{"compound": "ZnCr₂Te₄", "space_group": "Fd-3m", "system": "V_Zn×, supercell size: 28 atoms, reference: pure elements", "method": "DFT-r2SCAN", "formation energy [eV]": 1.28}
{"compound": "Ti₂MoAl", "system": "slab cut parallel to the (110) plane, ~14 Å thick, outermost Ti replaced by Nb", "method": "DFT-r2SCAN", "work function φ [eV]": 4.90}